Simulation summary

TM gives a film with its surfaces parallel to the (001) planes of TaPd₂ (about 12 Å thick, with Ag for the outermost Pd) a density of states within about 0.2 eV of the Fermi level of 1.063 states/eV per atom. SOGGA gives a film with its surfaces parallel to the (100) planes of YRu₂GeSi (about 8 Å thick) a density of states within about 0.2 eV of the Fermi level of 0.811 states/eV per atom. optB88-vdW predicts that rhombohedral Ag₂Cu₄Al [No. 160] has a density of states within about 0.2 eV of the Fermi level of 0.292 states/eV per atom. optPBE-vdW gives rhombohedral Ca₂BiS [No. 166] a density of states within about 0.2 eV of the Fermi level of 0.341 states/eV per atom and a mean Fermi velocity of 5.818 10⁵ m/s. DFT (PBEsol) predicts that a film with its surfaces parallel to the (100) planes of AgAl (about 9 Å thick ({110} on the underlying cubic axes), with In for the outermost Al) (remark: doubtful) has a density of states within about 0.2 eV of the Fermi level of 0.381 states/eV per atom. hybrid DFT (HSE06) predicts that orthorhombic V₂WCr₃ [No. 65] has a density of states within about 0.2 eV of the Fermi level of 0.475 states/eV per atom. hybrid DFT (HSE06) gives the monoclinic Sc₄Ni₂GaGe₄ (110) surface [No. 12] (7.6 Å film) a density of states within about 0.2 eV of the Fermi level of 0.451 states/eV per atom. DFT (PBEsol) predicts that the tetragonal RhPd₄Ni₄ (110) surface [No. 139] (22.4 Å film) has a density of states within about 0.2 eV of the Fermi level of 1.422 states/eV per atom, a spin polarisation near the Fermi level of -61.35 % and a largest spin moment on one atom of 0.954 μB. DFT (r2SCAN) gives a film with its surfaces parallel to the (010) planes of WPt₂ (about 8 Å thick) a density of states within about 0.2 eV of the Fermi level of 0.852 states/eV per atom. DFT (r2SCAN) gives a film with its surfaces parallel to the (0001) planes of MgGa₂ (about 10 Å thick, with Al for the outermost Ga) (remark: doubtful) a density of states within about 0.2 eV of the Fermi level of 0.419 states/eV per atom. BEEF-vdW predicts that orthorhombic TiTaMo₃ [No. 42] has a density of states within about 0.2 eV of the Fermi level of 0.945 states/eV per atom. hybrid DFT (HSE06) gives the tetragonal Cu₅GaAl₂ (100) surface [No. 139] (6.3 Å film) (remark: doubtful) a density of states within about 0.2 eV of the Fermi level of 0.273 states/eV per atom. DFT (PBEsol) gives Au2ZnAl2 [Pmmn] a density of states within about 0.2 eV of the Fermi level of 0.233 states/eV per atom, a shear modulus (Hill average) of 34.65 GPa, a Young's modulus (Hill average) of 94.83 GPa, a Poisson's ratio (Hill average) of 0.368, a longitudinal speed of sound in a polycrystal of 4.076 km/s and a transverse speed of sound in a polycrystal of 1.861 km/s. DFT (r2SCAN) predicts that tetragonal Zr₈Cu [No. 139] has a density of states within about 0.2 eV of the Fermi level of 1.231 states/eV per atom. TASK predicts that a (001) film of CoNi2Al2 (about 7 Å thick (on the ordered crystal's own axes), with Pt for the outermost Ni) has a density of states within about 0.2 eV of the Fermi level of 0.300 states/eV per atom. DFT (r2SCAN) gives the monoclinic YC (010) surface [No. 12] (3.5 Å film) a density of states within about 0.2 eV of the Fermi level of 0.819 states/eV per atom. DFT (LDA) gives tetragonal HfAlC₂ [No. 123] a density of states within about 0.2 eV of the Fermi level of 0.612 states/eV per atom and a mean Fermi velocity of 4.327 10⁵ m/s. hybrid DFT (HSE06) predicts that the (0001) surface of Mn3Co [P63/mmc] (3.9 Å film) has a density of states within about 0.2 eV of the Fermi level of 0.842 states/eV per atom. DFT (PBEsol) gives the monoclinic Sc₂NO (001) surface [No. 15] (11.1 Å film) (remark: doubtful: the cell isn't fully relaxed) a density of states within about 0.2 eV of the Fermi level of 0.276 states/eV per atom. DFT (LDA) gives rhombohedral Bi₃Se₄ [No. 166] a density of states within about 0.2 eV of the Fermi level of 0.425 states/eV per atom. DFT (r2SCAN) predicts that tetragonal MnAgZn [No. 129] has a density of states within about 0.2 eV of the Fermi level of 0.518 states/eV per atom. SG4 gives orthorhombic Ca₂AlSi [No. 38] a density of states within about 0.2 eV of the Fermi level of 0.389 states/eV per atom and a mean Fermi velocity of 3.924 10⁵ m/s. DFT (r2SCAN) predicts that a (001) film of Y5Ir2 (about 7 Å thick, with Co for the outermost Ir) has a density of states within about 0.2 eV of the Fermi level of 1.032 states/eV per atom. hybrid DFT (HSE06) gives orthorhombic Hf₂AlSi₂ [No. 71] a density of states within about 0.2 eV of the Fermi level of 0.328 states/eV per atom.